Simulation summary

r2SCAN predicts that recoil-free γ-ray resonance absorption by ruthenium-99 in RuTiScO6 in No. 163 has an isomer shift (IS) at the Ru site relative to Ru metal of 0.04 mm/s, a Ru quadrupole coupling constant of 0.02 mm/s, a zz component of the Ru electric-field-gradient tensor in its principal axis system of 0.31 ×10²¹ V/m² and a (V<sub>xx</sub> − V<sub>yy</sub>)/V<sub>zz</sub> at the Ru site of 0.47.